Te7O6F30 [P-1] by r2SCAN+rVV10 -> ΔH$_{f}$ -2.0 eV atom⁻¹
orthorhombic La$_{2}$Cu$_{9}$Ti$_{8}$Ru$_{4}$O$_{36}$ [No. 71] by r²SCAN -> shear modulus of elasticity 100 GPa, modulus of elasticity 262 GPa
monoclinic ThCN [No. 12] by HSE -> calculated direct gap E$_{g}$^dir 2.91 eV, bandgap calculated with spin–orbit coupling (SOC) 2.29 eV
rhombohedral LaZn$_{3}$As$_{3}$ [No. 148] by r²SCAN -> compression modulus 63 GPa
orthorhombic Rb$_{2}$AgVSe$_{4}$ [No. 70], (013)-oriented surface by r2SCAN+rVV10 -> surface energy per unit area 0.3 J/m^2
tetragonal Ti$_{2}$CoAl$_{3}$ [No. 123], (102)-oriented surface by r²SCAN -> work function 4.3 eV
tetragonal Pt$_{5}$Cu$_{3}$P$_{2}$ [No. 139] by r²SCAN -> compression modulus 189 GPa
orthorhombic LaBiGa$_{2}$O$_{6}$ [No. 36], (010)-oriented surface by r²SCAN -> surface energy per unit area 1.2 J/m^2
hexagonal TaV$_{26}$N$_{27}$ [No. 187] by r²SCAN -> ρ 6.75 g/cc, ΔE vs. competing phases 8 meV per atom, energy of cohesion 6.12 eV atom⁻¹, electronic density of states at the Fermi level N(E$_{F}$) 0.10 per eV per atom
ScW2N4 [Pnnm], (501) surface by r²SCAN -> surface energy per unit area 1.7 J/m^2
orthorhombic MgSc$_{2}$HfTe$_{6}$ [No. 43] by r2SCAN+rVV10 -> shear modulus of elasticity 26 GPa, modulus of elasticity 64 GPa
monoclinic Ta$_{12}$Au$_{6}$N$_{5}$ [No. 12], spin-restricted by r²SCAN -> volume 15 A^3/atom
MgBe4Se2S3 [P3m1] by HSE06 with spin-orbit coupling where it matters, averaged at 300 K, over all directions -> HSE06 mean hole effective mass m$_{h}$* 0.70 m0
ZnBe3Se4 [P-43m], (331) surface by r²SCAN -> surface energy per unit area 0.7 J/m^2
La2PF2 [P-3m1] by GGA-PBEsol -> net magnetization 0.0 μB per atom
orthorhombic CaCO$_{3}$ (calcium carbonate) [No. 63] by r²SCAN -> ρ 2.63 g/cc, energy of cohesion 6.05 eV atom⁻¹ [experimental value: CaCO3 (R-3c): cohesive energy = 2849.3 kJ/mol (298.15 K, enthalpy of atomisation at 298 K); CaCO3 (calcite, R-3c): density = 2.71 g/cm³ (298 K)]